Calculated properties

We ran r2SCAN + T-matrix and Boltzmann transport on a substitutional tellurium dopant in Si-I (q = +1, S = 1/2, n_def = 1 × 10²⁰ cm⁻³, no scattering by free electrons or holes) (remark: this method missed its lab check on dopants that give free carriers; leaves out scattering by the defect's spin or reorientation; sensitive to a small gap between the defect's levels) and found that its mean phonon-defect scattering rate from the force-constant change alone (1 THz) is 0.20 ns⁻¹, its mean phonon-defect scattering rate from the force-constant change alone (1.5 THz) is 1.2 ns⁻¹, its mean phonon-defect scattering rate from the force-constant change alone (2 THz) is 4.8 ns⁻¹, its mean phonon-defect scattering rate from the force-constant change alone (3 THz) is 99 ns⁻¹, its mean phonon-defect scattering rate from the force-constant change alone (4 THz) is 120 ns⁻¹ and its mean phonon-defect scattering rate from the force-constant change alone (6 THz) is 69 ns⁻¹. We ran HSE06 (partly with r2SCAN force constants) + T-matrix and Boltzmann transport on S on As's site in zinc-blende AlAs (F-43m) (charge +1, no free-carrier scattering, 1e20 defects/cm³) (remark: the same calculation in r2SCAN missed its lab check on dopants that give free carriers; the defect's scattering is probably a little low) and found that its mean phonon-defect scattering rate from the force-constant change alone (0.5 THz) is 0.00040 ns⁻¹, its mean phonon-defect scattering rate from the force-constant change alone (1 THz) is 0.0082 ns⁻¹, its mean phonon-defect scattering rate from the force-constant change alone (1.5 THz) is 0.066 ns⁻¹, its mean phonon-defect scattering rate from the force-constant change alone (2 THz) is 0.44 ns⁻¹, its mean phonon-defect scattering rate from the force-constant change alone (3 THz) is 9.6 ns⁻¹ and its mean phonon-defect scattering rate from the force-constant change alone (4 THz) is 9.4 ns⁻¹.